First-principles data

HSE06@PBE gives Sr2H3I (space group P-3m1, trigonal) (-2% uniaxial strain along [1-100]) a calculated energy band gap of 3.0 eV.